Sc6CdIn in P-6m2, no. 187, W substitutional on Sc (W_Sc) (site 2 of 2), 1 out of 18 / PBEsol / substitution energy E_sub: 1.14 eV
Bi2Sb4Te9 in P1, no. 1, P substitutional on Te (P_Te) (site 3 of 9), 1 out of 18 / r2SCAN+D3(BJ) / substitution energy E_sub: 1.17 eV